Computed values

Crystal	Space group	Theory	Remark	Result
C2 Si1 Ti1	P63mc, no. 186	DFT (LDA)	-	lowest q = 0 optical phonon frequency ν_opt (minus sign if imaginary) 79.03 1/cm
barium manganese iridium arsenide BaMnIrAs2	I-4m2, no. 119	DFT-r2SCAN	doubtful: it includes the strain energy of another functional's geometry	E_form -0.78 eV/atom